compound & case & functional & remark & result \\
\hline
surface reaction CH$_{2}$CHCH$_{2}$(a) → CH$_{2}$CHCH(a) + H(a) on the Si termination of CoSi$_{2}$(111) in the presence of 16.1 preadsorbed Si atoms per nm² & simulation cell of 1.12 nm² in the surface plane & optB88-vdW//rev-vdW-DF2 & not checked against measurements & reaction energy (each species adsorbed separately) 0.10 eV \\
CF$_{3}$CHO* → CF$_{3}$CO* + H* on Ir(211) & - & RPBE//rev-vdW-DF2 & not checked against measurements & reaction energy (each species adsorbed separately) -0.64 eV \\
reaction Al(Me-amd)(CH3)2* → Al(Me-amd)(CH3)* + CH3* on Al-terminated θ-CuAl2(001) & Me-amd: N,N'-dimethylacetamidinate & rev-vdW-DF2 & this method puts whole depositions too far uphill & reaction energy (each species adsorbed separately) -0.12 eV \\
bare Ru(0001) & reaction AlMe3 → C3H8Al* + H* (by C-H scission; AlMe3 = trimethylaluminium) at a full inhibitor layer of butanethiol (bound by BuSH → C4H9S* + ½ H2; 5.7 per nm²), 1.57 nm² cell & r2SCAN+rVV10 & not checked against measurements; other bonds change too; the inhibitors move aside, over an unknown barrier & reaction energy (from the separated reactants to the adsorbed products) 0.14 eV \\
dissociation of Al(acac)* into Al* and acac* on Mo(111) & acac: acetylacetonate & rev-vdW-DF2 & this method puts whole depositions too far uphill & reaction energy (each species adsorbed separately) -0.10 eV \\
reaction MoBr$_{2}$* + H* → MoBr* + HBr* on Si-terminated tetragonal MoSi$_{2}$(112) & - & r2SCAN+rVV10//rev-vdW-DF2 & this method puts whole depositions too far uphill & reaction energy (each species adsorbed separately) 2.01 eV \\
the reaction Ti(NH2)Cl4* → TiCl4* + NH2* on N/Ti-terminated TiN(100) & - & r2SCAN+rVV10//rev-vdW-DF2 & this method puts whole depositions too far uphill & reaction energy (each species adsorbed separately) -0.01 eV \\
amorphous WO$_{3}$ with 4.1 OH/nm² (model of the native oxide on W) & reaction Ru(dmpd)2 → C14H21Ru* + H* (by C-H scission; Ru(dmpd)2 = bis(2,4-dimethylpentadienyl)ruthenium), lateral cell area: 1.46 nm² & rev-vdW-DF2//r2SCAN+rVV10 & not checked against measurements; one patch of a glass that a learned potential made & reaction energy (from the separated reactants to the adsorbed products, with the surface annealed) 0.61 eV \\